Calculated properties

crystal & system & functional & remark & result \\
\hline
Ti at the Σ5 (310)[001] symmetric tilt grain boundary in fcc Cu & taking the place of copper atoms, 1.24 solute atoms per square nanometre & DFT (r2SCAN) & - & shortest Ti-Cu contact 2.65 Å; increase in normal expansion over the pure, solute-free grain boundary 0.04 Å \\
dimerized Si(100)-(2×1) surface saturated with one Cl atom per dimer atom & PCl3 adsorbed, in-plane cell area 1.18 nm² & transition-state theory on optB88-vdW//r2SCAN+rVV10 & not checked against measurements & log10 of the first-order rate constant for molecular desorption in s⁻¹ at 150 °C 12.5 \\
the aqueous equilibrium [La(H2O)9]³⁺ + C2H4O7P2⁴⁻ ⇌ [La(C2H4O7P2)(H2O)5]⁻ + 4 H2O & ligand, in any protonation state: 1-hydroxyethane-1,1-diphosphonate & ωB97M-V/C-PCM//B3LYP-D4 with no outer waters & the same calculation in ωB97M-V/SMD missed its lab check & log₁₀ K_bind (25 °C) 45.6 \\
[As(C₄H₃O₆)(OH)₃]⁻(aq) & octahedral, singlet, ligand bound by 2 alcohol O and 1 carboxyl O, protonated at carboxyl O; ligand, in any protonation state: L-tartrate & ωB97M-V/SMD//B3LYP-D4 with no outer waters & - & IAO partial charge of As 2.06 e; intrinsic atomic orbital charge on the L-tartrate ligand -1.74 e; IAO charge per coordinated OH group (avg.) -0.44 e; IAO partial charge of the most positively charged hydrogen atom 0.413 e \\